First-principles data

Compound  Space group  Case  Theory  Remark  Result
AgCuNi2O4  P-6m2  -  PBEsol  -  electronic density of states near the Fermi level (within about 0.2 eV) 0.553 states/eV per atom; spin polarization near the Fermi level 69.57 %; modulus of rigidity (Hill average) 39.27 GPa; E_VRH 109.5 GPa; elastic stiffness c11 203.5 GPa; elastic stiffness c12 128.5 GPa
SrIrGe2  R-3m  -  WC  -  electronic density of states near the Fermi level (within about 0.2 eV) 0.601 states/eV per atom; mean Fermi speed 4.031 10⁵ m/s
Lu2Pt2Al  Immm  on the lattice of Lu2Ni2Al  HSE06  -  electronic density of states near the Fermi level (within about 0.2 eV) 0.400 states/eV per atom
PdCuPO  P4/nmm  -  r²SCAN  -  electronic density of states near the Fermi level (within about 0.2 eV) 0.587 states/eV per atom
HfZrMo2N4  P2/m  -  HSE06  -  electronic density of states near the Fermi level (within about 0.2 eV) 0.210 states/eV per atom
Ti3HfC3N  Amm2  on the lattice of Ti3NbC3N  HSE06  -  electronic density of states near the Fermi level (within about 0.2 eV) 0.159 states/eV per atom
hexagonal Sb2Te  P-3m1  -  LDA  -  electronic density of states near the Fermi level (within about 0.2 eV) 0.065 states/eV per atom
YScCu4  C2/m  -  r²SCAN  -  electronic density of states near the Fermi level (within about 0.2 eV) 0.377 states/eV per atom; modulus of rigidity (Hill average) 27.92 GPa; E_VRH 75.57 GPa; Voigt-Reuss-Hill Poisson ratio ν_VRH 0.353; polycrystalline longitudinal elastic wave velocity v_l 4.312 km s⁻¹; transverse acoustic velocity v_T in polycrystalline form 2.055 km s⁻¹
Cs2NaCaF6  Fm-3m  at 6 GPa  HSE06  -  electronic density of states near the Fermi level (within about 0.2 eV) 1.435 states/eV per atom
RhPd2Sn  P4/mmm  on the lattice of RhNi2Sn  HSE06  -  electronic density of states near the Fermi level (within about 0.2 eV) 0.572 states/eV per atom; mean Fermi speed 4.347 10⁵ m/s
Ti6InSb2  P-62m  -  vdW-DF-C09  -  electronic density of states near the Fermi level (within about 0.2 eV) 0.575 states/eV per atom
SrPb2Bi  P4/mmm  +0.8% biaxial strain in the (110) plane  PBEsol  doubtful  electronic density of states near the Fermi level (within about 0.2 eV) 0.564 states/eV per atom
HfNbGaC  P-3m1  -  HISS  -  electronic density of states near the Fermi level (within about 0.2 eV) 0.231 states/eV per atom
Ca2Ag3La  P4/mmm  -  HSEsol+SOC  -  electronic density of states near the Fermi level (within about 0.2 eV) 0.627 states/eV per atom
CuZr2  C2/m  -  optPBE-vdW  -  electronic density of states near the Fermi level (within about 0.2 eV) 1.020 states/eV per atom
AlPtCu4  F-43m  on the lattice of MgPtCu4  PBEsol  -  electronic density of states near the Fermi level (within about 0.2 eV) 0.391 states/eV per atom; orientationally averaged unscreened plasma frequency 5.139 eV; bulk resistivity × MFP, directional mean 11.89 10⁻¹⁶ Ω m²